DFT results

HSE06 run on As2CCsK (Cm, #8), 3:3 superlattice finished: mean nearest-neighbour distance of K = 3.059 Å, mean nearest-neighbour distance of Cs = 3.345 Å